DFT results

formula	symmetry	system	method	result
Ti2ZnIn	P4/mmm	-	GGA-PBEsol	magnetic moment 0.0 μB per atom
FeB2	Pnma	-	Boltzmann equation in r²SCAN	share of the lattice thermal conductivity that is tunnelling between modes at 300 K by the Boltzmann equation in r2SCAN 0.40 %; ratio of the best direction's lattice thermal conductivity to the worst's at 300 K by the Boltzmann equation in r2SCAN 1.13; lattice thermal conductivity in its worst direction at 300 K by the Boltzmann equation in r2SCAN 50.58 W/(m K); mean width of the phonons, as a share of their frequency, in r2SCAN at 300 K 0.4 %; mean lattice thermal conductivity in r2SCAN at 300 K 53.07 W/(m K)
yttrium oxyselenide	#164	-	r²SCAN	density 5.54 g/cm³; energy above competing phases -86 meV/atom; cohesive energy 6.70 eV/atom
Tm2O2S	P-3m1	(0001) surface	r²SCAN	surface energy 1.2 J/m²